DFT results

1. interstitial H at the interfaces of Si3N4 on both polar surfaces of Al0.25Ga0.75N, N-face (000-1) Al0.25Ga0.75N against Si3N4, interface 2, 5.8 Å into the Al0.25Ga0.75N, neighbours 1 N (charge +1) or 3 Al (charge -1): HSE06 (remark: one site in one model; one charge is only metastable; the H stays a proton, with its electrons on the stack's own atoms; this method missed its lab check) thermodynamic charge transition level ε(+1/0) referenced to the Al0.25Ga0.75N valence band maximum 4.66 eV, thermodynamic transition level (+1/0), energy below the conduction band edge of Al0.25Ga0.75N -0.94 eV, thermodynamic transition level ε(+1/0) relative to the valence band maximum of amorphous Si3N4 4.26 eV, trap level (+1/0) below E_C of a-Si3N4 0.18 eV